Formula, System, Functional, Remark, Result
Ga-Zn-O in the amorphous phase (Ga:Zn at. ratio 2:1), "O atom (neighbours Ga at 1.90 Å (which has 4 O), Ga at 1.94 Å (3 O), Zn at 1.97 Å (4 O), Zn at 2.12 Å (4 O); 2.9 Å from the defect) at interstitial H (charge -1; as H on metal; nearest metals Ga at 1.6 Å, Ga at 1.9 Å, Ga at 2.6 Å, Zn at 2.7 Å and Zn at 3.2 Å)", HSE06 ΔSCF on r2SCAN geometries, "not checked against measurements; a learned potential made the glass; usually not the lowest form at this charge; without the cell's charged background, about 0.2 eV higher per unit of positive charge", core-electron binding energy shift ΔCEBE of O 1s from the O mean in the defect-free film 0.34 eV
clean (100) surface of TiN, "O atom (in C5H2F5O2; bonded to H and C, and to Ti of the surface; donating an H bond to O) of reacted hexafluoroacetylacetone (enol) (split into C5H2F5O2 (on Ti) and F (on Ti)), areal coverage of 0.86 per square nanometer", r2SCAN ΔSCF on r2SCAN+rVV10 geometries, not checked against measurements; other products may be lower, "core-level O 1s binding-energy shift (relative to O bonded to H and C in gaseous Hhfac, after adding the adsorbate-free surface's work function) -3.60 eV; initial-state part of the O 1s shift (relative to O bonded to H and C in gaseous Hhfac, after adding the adsorbate-free surface's work function) -1.65 eV; final-state (screening) part of the O 1s shift (relative to O bonded to H and C in gaseous Hhfac, after adding the adsorbate-free surface's work function) -1.95 eV"